tetragonal Tl2CdGeTe4 (space group No. 121), (110) face, terminated by half a layer of Tl, with Te beneath, from the bulk band edges
functional: HSE06
ionization potential (IP): 4.3 eV

monoclinic BaS2 (space group No. 15), H_{i} center, in the growth that favours it most
functional: r2SCAN+rVV10 with HSE06 band edges
formation energy (charge +1, Fermi level at VBM): 0.46 eV
formation energy (charge 0, Fermi level at VBM): 1.86 eV
formation energy (charge -1, Fermi level at VBM): 3.31 eV

δ-HfN, isolated Ru impurity
functional: r2SCAN
remark: it replaces Hf
solution enthalpy at the solid solubility limit: 4.08 eV
volume change: -2.4 Å³ per solute atom

triclinic Bi2O(SO4)2 (space group No. 2), (010) face, O-terminated, with half a layer of O, half a layer of O and Bi beneath, from the bulk band edges
functional: r2SCAN
conduction band minimum below the vacuum level: 4.1 eV

wurtzite GaP (space group No. 186), P_{i} center
functional: r2SCAN with HSE06 band edges
emission FWHM at room temperature for hole capture in charge state -1: 0.30 eV

Ruddlesden–Popper BaLa2In2O7, V_{In} center
functional: r2SCAN with HSE06 band edges
no. of unpaired electrons for defect charge +3: 0.00
no. of unpaired electrons for defect charge +2: 1
no. of unpaired electrons for defect charge +1: 0.00
no. of unpaired electrons for defect charge 0: 1
no. of unpaired electrons for defect charge -2: 1
no. of unpaired electrons for defect charge -3: 0.00

zinc-blende AlAs, diffusion of interstitial B, singly negative
functional: HSE06
three-dimensional migration energy: 0.42 eV

cubic Y2O3, Sb_{Y} center, site 8a at 0 0 0
functional: HSE06
(0/2+) level relative to the valence band maximum: 3.19 eV
(0/2+) level's depth below the conduction band minimum: 2.46 eV
(2-/0) level relative to the valence band maximum: 4.53 eV
(2-/0) level's depth below the conduction band minimum: 1.12 eV